Within r²SCAN, strontium selenate [#14] is found to have an average on-site IFC (Sr) of 96 N/m, an average on-site IFC (Se) of 968 N/m and an average on-site IFC (O) of 263 N/m. Within r2SCAN+rVV10, chalcopyrite lithium selenoindate is found to have an average on-site IFC (Li) of 46 N/m, an average on-site IFC (In) of 146 N/m and an average on-site IFC (Se) of 113 N/m. Within r2SCAN+rVV10, CaMg$_2$SbAs [#156] is found to have an average on-site IFC (Ca) of 60 N/m, an average on-site IFC (Mg) of 82 N/m, an average on-site IFC (Sb) of 113 N/m and an average on-site IFC (As) of 96 N/m. Within r2SCAN+rVV10, ordered Ba$_{0.25}$Sr$_{0.75}$S [#123] is found to have an average on-site IFC (Ba) of 100 N/m, an average on-site IFC (Sr) of 76 N/m and an average on-site IFC (S) of 75 N/m. Within r²SCAN, α-Al$_4$SiC$_4$ is found to have an average on-site IFC (Al) of 274 N/m, an average on-site IFC (Si) of 322 N/m and an average on-site IFC (C) of 318 N/m. AgInS2 [R-3m] was studied in r²SCAN, where its average on-site IFC (Ag) equals 85 N/m, its average on-site IFC (In) equals 124 N/m and its average on-site IFC (S) equals 137 N/m. NiSO$_4$·H$_2$O [#15] was studied in r2SCAN+U, where its average on-site IFC (Ni) equals 205 N/m, its average on-site IFC (H) equals 244 N/m, its average on-site IFC (S) equals 1236 N/m and its average on-site IFC (O) equals 414 N/m. Within r2SCAN+U, FeTaMoO$_6$ [#102] is found to have an average on-site IFC (Fe) of 151 N/m, an average on-site IFC (Ta) of 413 N/m, an average on-site IFC (Mo) of 462 N/m and an average on-site IFC (O) of 215 N/m. Within r2SCAN+rVV10, CsRb3Se2 [Pmc21] is found to have an average on-site IFC (Cs) of 24 N/m, an average on-site IFC (Rb) of 30 N/m and an average on-site IFC (Se) of 42 N/m. Within r²SCAN, Ni3Ti-type HfPd$_3$ is found to have an average on-site IFC (Hf) of 136 N/m and an average on-site IFC (Pd) of 147 N/m. KZr2(AsO4)3 [R-3c] was studied in r²SCAN, where its average on-site IFC (K) equals 33 N/m, its average on-site IFC (Zr) equals 373 N/m, its average on-site IFC (As) equals 818 N/m and its average on-site IFC (O) equals 276 N/m. Within r²SCAN, Ca$_3$AlP$_3$ [#64] is found to have an average on-site IFC (Ca) of 72 N/m, an average on-site IFC (Al) of 183 N/m and an average on-site IFC (P) of 116 N/m. Y$_2$ZnO$_4$ [#12] was studied in r²SCAN, where its average on-site IFC (Y) equals 251 N/m, its average on-site IFC (Zn) equals 203 N/m and its average on-site IFC (O) equals 179 N/m. EuPtSi [#198] was studied in r²SCAN, where its average on-site IFC (Eu) equals 64 N/m, its average on-site IFC (Pt) equals 185 N/m and its average on-site IFC (Si) equals 183 N/m. Within r²SCAN, CaAg2 [Imma] is found to have an average on-site IFC (Ca) of 48 N/m and an average on-site IFC (Ag) of 68 N/m. Within r²SCAN, PrRhSn [#189] is found to have an average on-site IFC (Pr) of 93 N/m, an average on-site IFC (Rh) of 81 N/m and an average on-site IFC (Sn) of 115 N/m. Within r2SCAN+rVV10, BaEr$_2$Se$_4$ [#62] is found to have an average on-site IFC (Ba) of 72 N/m, an average on-site IFC (Er) of 122 N/m and an average on-site IFC (Se) of 96 N/m. Heusler Ni$_2$TiIn was studied in r²SCAN, where its average on-site IFC (Ni) equals 78 N/m, its average on-site IFC (Ti) equals 131 N/m and its average on-site IFC (In) equals 179 N/m. WTeSe [P-3m1] was studied in r2SCAN+rVV10, where its average on-site IFC (W) equals 316 N/m, its average on-site IFC (Te) equals 191 N/m and its average on-site IFC (Se) equals 187 N/m. SrCaMgBi$_2$ [#36] was studied in r2SCAN+rVV10, where its average on-site IFC (Sr) equals 47 N/m, its average on-site IFC (Ca) equals 64 N/m, its average on-site IFC (Mg) equals 68 N/m and its average on-site IFC (Bi) equals 78 N/m. Within r²SCAN, NaAgZr$_2$F$_{11}$ [#2] is found to have an average on-site IFC (Na) of 47 N/m, an average on-site IFC (Ag) of 222 N/m, an average on-site IFC (Zr) of 454 N/m and an average on-site IFC (F) of 121 N/m. Ca$_3$AsN [#62] was studied in r²SCAN, where its average on-site IFC (Ca) equals 96 N/m, its average on-site IFC (As) equals 65 N/m and its average on-site IFC (N) equals 136 N/m. Within r²SCAN, Ca$_3$Co(CN)$_3$ [#176] is found to have an average on-site IFC (Ca) of 95 N/m, an average on-site IFC (Co) of 475 N/m, an average on-site IFC (C) of 569 N/m and an average on-site IFC (N) of 434 N/m. Within r²SCAN, calcium hydrogen difluoride [#70] is found to have an average on-site IFC (Ca) of 144 N/m, an average on-site IFC (H) of 99 N/m and an average on-site IFC (F) of 144 N/m. Within r²SCAN, Ti$_2$AlC MAX phase is found to have an average on-site IFC (Ti) of 258 N/m, an average on-site IFC (Al) of 87 N/m and an average on-site IFC (C) of 271 N/m. ordered Sn$_{0.125}$Ge$_{0.875}$ [#215] was studied in r²SCAN, where its average on-site IFC (Sn) equals 184 N/m and its average on-site IFC (Ge) equals 170 N/m. BiIn$_2$SbO$_8$ [#65] was studied in r²SCAN, where its average on-site IFC (Bi) equals 442 N/m, its average on-site IFC (In) equals 272 N/m, its average on-site IFC (Sb) equals 513 N/m and its average on-site IFC (O) equals 211 N/m. Within r²SCAN, BaPdIrO6 [P312] is found to have an average on-site IFC (Ba) of 77 N/m, an average on-site IFC (Pd) of 555 N/m, an average on-site IFC (Ir) of 701 N/m and an average on-site IFC (O) of 214 N/m. RbZn$_2$(BO$_3$)Cl$_2$ [#155] was studied in r²SCAN, where its average on-site IFC (Rb) equals 29 N/m, its average on-site IFC (Zn) equals 182 N/m, its average on-site IFC (B) equals 633 N/m, its average on-site IFC (O) equals 354 N/m and its average on-site IFC (Cl) equals 58 N/m. Within r²SCAN, ZnInRhO4 [Imma] is found to have an average on-site IFC (Zn) of 138 N/m, an average on-site IFC (In) of 305 N/m, an average on-site IFC (Rh) of 487 N/m and an average on-site IFC (O) of 214 N/m. BaSrVS$_4$ [#11] was studied in r2SCAN+rVV10, where its average on-site IFC (Ba) equals 58 N/m, its average on-site IFC (Sr) equals 66 N/m, its average on-site IFC (V) equals 314 N/m and its average on-site IFC (S) equals 107 N/m. Ca$_5$As$_4$ [#64] was studied in r2SCAN+rVV10, where its average on-site IFC (Ca) equals 75 N/m and its average on-site IFC (As) equals 91 N/m.